1. WMo2VS8 (space group Imm2), +1.5% shear strain between [001] and [010]: PBE+D3(BJ) density of states within about 0.4 eV of the Fermi level 0.235 states/eV per atom, energy relative to the unstrained cell 0.220 meV/atom, shear stress 0.275 GPa
2. Cu$_{6}$SbAsSe$_{8}$ (space group Amm2), (001)-plane biaxial strain: +1.5%, cell clamped out of plane: DFT-PBEsol density of states within about 0.4 eV of the Fermi level 0.423 states/eV per atom, energy relative to the unstrained cell 4.292 meV/atom, mean in-plane stress, positive in tension 2.111 GPa
3. Zr$_{2}$Sn$_{3}$Se$_{10}$ (space group C2/m), (100)-plane biaxial strain: +1%: PBE+D3(BJ) (remark: doubtful) density of states within about 0.4 eV of the Fermi level 0.243 states/eV per atom
4. RuCoNi$_{2}$Ge$_{4}$ (space group Pm): DFT-r2SCAN density of states within about 0.4 eV of the Fermi level 0.381 states/eV per atom
5. ReMoSe4 (space group P21/m): rev-vdW-DF2 density of states within about 0.4 eV of the Fermi level 0.342 states/eV per atom
6. HfTi$_{3}$Si$_{4}$ (space group Pmc2$_{1}$): r²SCAN+rVV10 density of states within about 0.4 eV of the Fermi level 0.341 states/eV per atom
7. Ta$_{6}$NbC$_{7}$ (space group Immm), (001)-plane biaxial strain: +1%: DFT-PBEsol density of states within about 0.4 eV of the Fermi level 0.323 states/eV per atom, energy relative to the unstrained cell 4.820 meV/atom, mean in-plane stress, positive in tension 6.933 GPa
8. Ni$_{5}$AuZn$_{6}$ (space group Pmmm), ε_[100] = -1%, uniaxial: DFT-PBEsol density of states within about 0.4 eV of the Fermi level 0.348 states/eV per atom, energy relative to the unstrained cell 0.416 meV/atom, uniaxial stress, positive in tension -0.740 GPa